We ran r²SCAN on Na2TaNbO6 (P4/m) and found that its calculated band gap is 2.32 eV. When Zn2SSe (#160) is calculated with PBEsol, the calculated band gap is 1.42 eV. We ran PBE on Cu3Au-type MnPt3 (at 3 GPa) and found that its calculated band gap is 0.00 eV. When monoclinic ZrO2 is calculated with GW (G0W0@PBE), the calculated band gap is 5.15 eV. Measurements on it find a band gap of 5.83 eV (monoclinic, direct). We ran RPBE+D3 on InAlN2 (#156) (+1% biaxial strain in the (0001) plane, other dimensions held) and found that its calculated band gap is 1.07 eV. As measured, Al0.5In0.5N (alloy, wurtzite, P63mc) has an optical gap of 2.56 eV (film, sputtered on sapphire, degenerate n-type 10^20-10^21 cm-3, Burstein-Moss shifted). When PbSn3S4 (#166) is calculated with PBEsol, the calculated band gap is 0.00 eV. We ran rev-vdW-DF2 on HfSiTe (#129) and found that its calculated band gap is 0.00 eV. When Ta3W2C5 (#71) (-1% biaxial strain in the (001) plane) is calculated with PBE, the calculated band gap is 0.00 eV. We ran PBEsol on Pb2STe (#59) and found that its calculated band gap is 0.27 eV. When RbCl (Pm-3m) (+3% biaxial strain in the (111) plane) is calculated with GW (G0W0@PBE), the calculated band gap is 7.39 eV. Experiment gives unstrained RbCl (NaCl type, Fm-3m) a band gap of 8.2 eV. When BaMgTe2O7 (#40) (-1.5% uniaxial strain along [100]) is calculated with HSE06@PBE, the calculated band gap is 3.84 eV. We ran PBEsol on HfTi2NbN4 (Pmm2) (at 1.5 GPa) and found that its calculated band gap is 0.00 eV.